DFT results

a shorted capacitor of wurtzite AlN (0001) between NiAl(110) electrodes, 8 cation planes thick, CsCl-type NiAl strained to fit the film, abrupt single-domain model, polarized from bottom to top, with one N moved from the film's outermost layer into the electrode at the top interface, one per 42 Å², neutral cell by LDA on r2SCAN+rVV10 geometries (remark: not checked against measurements; the electrode is strained by up to 6.0%; includes a slide or shear of the stack; includes the electrode's rearranging) -> energy to transfer that N atom into the electrode 4.10 eV